First-principles data

amorphous InGaZnO4 of low density (5.53 g/cm³), O atom (bonded to 2 In and 1 Zn; 3.08 Å from the defect) at an O vacancy holding one H (charge -1; as H on metal; the missing O was bonded to 2 In and 1 Ga; nearest metals In at 1.4 Å, In at 2.1 Å, Ga at 2.7 Å, Ga at 3.2 Å and Zn at 3.2 Å) by HSE06 on r2SCAN geometries (remark: such values missed their lab check; a learned potential made the glass; it may ionize in a larger cell; metals trap two of the electrons, and in HSE06 such forms are almost never as stable as charge +1) => quadrupole coupling C_Q of ¹⁷O 5.16 MHz
amorphous phase of In-Ga-Zn-O with 1:2:1 cation stoichiometry, O atom (bonded to 1 In and 2 Ga; to 1 In and 3 Ga without the defect; 1.55 Å from the defect) at interstitial H (charge -1; as a hydroxyl; nearest metals Ga at 2.4 Å, In at 2.5 Å, Ga at 2.8 Å, Ga at 2.9 Å and In at 3.0 Å) by LAK on r2SCAN geometries (remark: such values missed their lab check; a learned potential made the glass; it may ionize in a larger cell; metals trap two of the electrons, and in HSE06 such forms are almost never as stable as charge +1; includes a lasting rearrangement of the glass) => quadrupole coupling C_Q of ¹⁷O -3.51 MHz
amorphous phase of In-Ga-Zn-O with 3:1:2 cation stoichiometry, O atom (bonded to 1 Ga and 3 Zn; 2.84 Å from the defect) at an O vacancy (charge 0; the missing O was bonded to 2 In, 1 Ga and 1 Zn; nearest metals Ga at 1.5 Å, In at 1.9 Å, Zn at 2.0 Å, In at 2.6 Å and Ga at 3.0 Å) by LAK on r2SCAN geometries (remark: such values missed their lab check; a learned potential made the glass) => quadrupole coupling C_Q of ¹⁷O -3.09 MHz
amorphous Ga2O3, O atom (bonded to 3 Ga at 1.87 to 1.93 Å) (the higher in coupling of 2 such), defect-free, quenched sample 1 by r2SCAN with semicore states (remark: such values missed their lab check; a learned potential made the glass) => quadrupole coupling C_Q of ¹⁷O 6.72 MHz
amorphous phase of In-Ga-Zn-O with 1:4:1 cation stoichiometry, O atom (bonded to 1 In and 2 Ga at 1.89 to 2.22 Å), non-defective cell, melt-quench realization 2 by DFT-r2SCAN (remark: such values missed their lab check; a learned potential made the glass) => quadrupole coupling C_Q of ¹⁷O 4.91 MHz, field-gradient asymmetry η 0.55
amorphous phase of In-Ga-Zn-O with 4:2:3 cation stoichiometry, O atom (bonded to 2 In, 1 Ga and 1 Zn at 1.91 to 2.26 Å), non-defective cell, melt-quench realization 1 by LAK on r2SCAN geometries (remark: such values missed their lab check; a learned potential made the glass) => quadrupole coupling C_Q of ¹⁷O 2.75 MHz
amorphous In-Zn oxide (In:Zn = 1:5), O atom (bonded to 4 Zn; 3.50 Å from the defect) at an O vacancy (charge 0; the missing O was bonded to 1 In and 3 Zn; nearest metals Zn at 1.6 Å, Zn at 1.7 Å, In at 2.2 Å, Zn at 2.6 Å and Zn at 3.1 Å) by LAK on r2SCAN geometries (remark: such values missed their lab check; a learned potential made the glass) => quadrupole coupling C_Q of ¹⁷O -2.55 MHz
amorphous phase of In-Ga-Zn-O with 4:1:1 cation stoichiometry, O atom (bonded to 4 In; 2.75 Å from the defect) at an O vacancy holding one H (charge +1; as H on metal; the missing O was bonded to 3 In and 1 Ga; nearest metals In at 2.1 Å, Ga at 2.2 Å, In at 2.3 Å, In at 2.7 Å and Zn at 3.0 Å) by DFT-r2SCAN (remark: such values missed their lab check; a learned potential made the glass) => quadrupole coupling C_Q of ¹⁷O 3.15 MHz, field-gradient asymmetry η 0.07